Calculated properties

Calculations on a 5-atom Re cluster on α-cristobalite SiO2(101) at 4.9 F nm⁻² (most stable three-dimensional or standing geometry) with r2SCAN+rVV10 (remark: the heaped form may be barely stable, or a saddle) yield a min. d(Re–Re), intracluster of 2.24 Å, a closest contact with a surface F atom of 2.36 Å, a Bader net charge on the supported cluster (positive = electron-deficient) of 0.14 e, a total Hirshfeld spin moment of the cluster of 1.1 μB and an adhesion energy of the cluster to the support, without cluster relaxation energy (positive = attractive) of 1.15 eV.